DFT results

amorphous Al2O3 with 7.2 OH per nm², surface Al atom (bonded to 5 O, and to O of the adsorbate; 1.9 Å below the adsorbate-free surface's top heavy atom) beside intact adsorbed Si(OEt)4, coverage 0.45 per nm²
functional: PBEsol ΔSCF on r2SCAN+rVV10 geometries
remark: its lab check passed, but had no case like this; one small patch, and a learned potential made the glass; the surface is metastable, as it has a lower form
ΔEB(Al 2p3/2) relative to the substrate line: 0.73 eV

bare AlN(10-10), surface Al atom (bonded to 3 N, and to Cl of the adsorbate; level with the adsorbate-free surface's top heavy atom) beside reacted SiHCl3 (split into Cl2HSi (on Al and N) and Cl (on Al)), coverage 1.08 per nm²
functional: r2SCAN ΔSCF on r2SCAN+rVV10 geometries
remark: its lab check passed, but had no case like this; other products may be lower
ΔEB(Al 2p3/2) relative to the substrate line: 1.24 eV
initial-state contribution to the Al 2p3/2 core-level shift relative to the substrate peak: 1.07 eV
final-state component of the Al 2p3/2 CLS (referenced to the substrate line): 0.17 eV